Computed values

Calculations on O-site co-substituted SrHfO$_{3}$ perovskite (1 N + 1 F, 8-f.u. cell) (lowest-energy configuration found, zero stress, space group P1, pseudocubic axes with a ≤ b ≤ c) with DFT (LDA) (remark: the same calculation in r2SCAN+rVV10 missed its lab check) yield a soft-mode frequency along b of 196 cm-1 and a soft-mode share of the ionic permittivity along c of 0.09. With r2SCAN+rVV10, we obtain for anatase TiO2 with 2 Bi for Ti and 1 O vacancy in 12 formula units (lowest arrangement found, stress-free, space group P1, the ideal anatase cell's axes a ≤ b) (remark: this method missed its lab check; the anatase cell is partly reconstructed) a soft-mode frequency along b of 295 cm-1 and a soft-mode share of the ionic permittivity along b of 0.10.